First-principles data

At the PBEsol level, V$_2$PtPdGa$_2$ [P$\bar{6}$m2, no. 187] (remark: not the ground state; doubtful) shows a density of states within about 0.2 eV of the Fermi level of 0.889 states/eV per atom.
At the PET-MAD-S 1.6 (machine-learned potential) level, Ti3VSiC2 [Cmcm] shows a bulk modulus of 182 GPa.
According to PBEsol, Cd$_6$LaSc [P4/mmm, no. 123] (-0.8% biaxial strain in the (001) plane) has a density of states within about 0.2 eV of the Fermi level of 0.375 states/eV per atom, an energy relative to the unstrained cell of 0.380 meV/atom and a mean in-plane stress, positive in tension of -0.490 GPa.
According to PBEsol, Pb$_3$NiO$_4$ [R$\bar{3}$c, no. 167] (remark: doubtful) has a hole mass (harmonic mean over directions) of 1.209 m_e.
According to SCAN+rVV10, Zr$_2$Pt$_3$ [I4/mmm, no. 139] (remark: doubtful: it includes the strain energy of another functional's geometry) has a formation energy of -1.28 eV/atom.
According to r2SCAN, AgInGa$_5$ [P4/mmm, no. 123] has a volume of 19.8 Å³/atom.
According to PBEsol, RuIr [P$\bar{3}$m1, no. 164] (-3% biaxial strain in the (0001) plane) has a mean Fermi velocity of 5.415 10⁵ m/s, an energy relative to the unstrained cell of 62.62 meV/atom and a mean in-plane stress, positive in tension of -26.20 GPa.
At the WC level, AlMn [P4/mmm, no. 123] (-1.2% biaxial strain in the (001) plane) (remark: not the ground state) shows a theoretical band gap of 0.00 eV.